Calculated properties

MgMnTe2 in R3m by r²SCAN+rVV10 -> average Bader volume per Mg atom 7.5 Å3, average Bader volume per Mn atom 17.4 Å3, average Bader volume per Te atom 51.9 Å3
CaRuRhB2 in I-4m2 by r²SCAN -> average Bader volume per Ca atom 13.9 Å3, average Bader volume per Ru atom 19.3 Å3, average Bader volume per Rh atom 19.0 Å3, average Bader volume per B atom 12.0 Å3
Pt3Zn7 in C2/m by r²SCAN -> average Bader volume per Pt atom 19.8 Å3, average Bader volume per Zn atom 11.6 Å3
CuAl in Pnma by r²SCAN -> average Bader volume per Cu atom 18.4 Å3, average Bader volume per Al atom 8.2 Å3
K2PbHgF6 in P4mm by r²SCAN -> average Bader volume per K atom 22.4 Å3, average Bader volume per Pb atom 23.3 Å3, average Bader volume per Hg atom 19.4 Å3, average Bader volume per F atom 17.6 Å3
Fe2Pd7Pt2 in P-1 by r²SCAN -> average Bader volume per Fe atom 10.4 Å3, average Bader volume per Pd atom 15.0 Å3, average Bader volume per Pt atom 17.4 Å3
Ba2MnSi2O7 in C2/c by r²SCAN+U -> average Bader volume per Ba atom 25.1 Å3, average Bader volume per Mn atom 12.0 Å3, average Bader volume per Si atom 2.9 Å3, average Bader volume per O atom 16.6 Å3
Zr2PdPtSn2 in Pm by r²SCAN -> average Bader volume per Zr atom 15.1 Å3, average Bader volume per Pd atom 23.4 Å3, average Bader volume per Pt atom 26.8 Å3, average Bader volume per Sn atom 24.3 Å3